compound  space group  case  method  mean α$_{L}$ (300–1200 K) from uMLIP molecular dynamics [×10⁻⁶ K⁻¹]
D022 Al$_{3}$Zr  No. 139  temperature: 1200  PET-MAD, by classical dynamics  12.6